Calculated properties

Formula  Symmetry  System  Functional  Density of states within about 0.4 eV of the Fermi level [states/eV per atom]
NaCl-type HfC  -  Br<sub>C</sub> center, 1 out of 16  optB88-vdW  0.202
Pd5Zn  P-62m  neutral Pd vacancy (next to 10 Pd and 2 Zn), 36-atom cell  PBEsol  1.245
Ni<sub>5</sub>Ge<sub>3</sub>  P6<sub>3</sub>/mcm  Ni<sub>i</sub><sup>0</sup> center, 32 atoms/cell  MS-B86bl  0.446
Cu<sub>4</sub>Zn<sub>8</sub>Sn  C2/m  Sn<sub>Cu</sub><sup>0</sup> center, 26 atoms/cell  PBEsol  0.308